Calculated properties

According to LDA, a neutral Pt vacancy (next to 4 Cu and 8 Pt) in Pt6CuIn (P4/mmm) (32-atom cell) (remark: doubtful: the average over energy may be far from the value at the Fermi level itself, and can even change the other way) has a mean density of states in a window of roughly ±0.4 eV centred on E_F of 0.851 states/eV per atom.

At the TM level, a Ge_In center in L12 InPt3 (substituted fraction x = 1/8) shows a mean density of states in a window of roughly ±0.4 eV centred on E_F of 0.661 states/eV per atom.

According to PBEsol, AlWTi2 (Fm-3m) (remark: doubtful: the average over energy may be far from the value at the Fermi level itself, and can even change the other way) has a mean density of states in a window of roughly ±0.4 eV centred on E_F of 0.673 states/eV per atom.

According to BEEF-vdW, GaMn2Mo (P4/mmm) has a mean density of states in a window of roughly ±0.4 eV centred on E_F of 0.961 states/eV per atom, a spin polarization near E_F of -35.24 % and a maximum local spin moment of 0.445 Bohr magnetons.

According to HSE06, a N_O center (site 2 of 4) in Ta2ZrBa3O9 (P4/mmm) (substituted fraction x = 1/18) has a mean density of states in a window of roughly ±0.4 eV centred on E_F of 0.163 states/eV per atom.

According to r2SCAN+rVV10, Sn substituting for V in rutile VO2 (P42/mnm) (1 in 8) has a mean density of states in a window of roughly ±0.4 eV centred on E_F of 0.374 states/eV per atom, a spin polarization near E_F of 99.75 %, a M_tot per cell of 7 Bohr magnetons and a maximum local spin moment of 1.178 Bohr magnetons.

At the r2SCAN level, an Au_Ni center in NiRhP (P4/nmm) (substituted fraction x = 1/8) shows a mean density of states in a window of roughly ±0.4 eV centred on E_F of 0.237 states/eV per atom.

At the r2SCAN level, a Cr_Mo^0 center (site 2 of 2) in RuCrMo2N4 (P3m1) (32 atoms/cell) shows a mean density of states in a window of roughly ±0.4 eV centred on E_F of 0.637 states/eV per atom.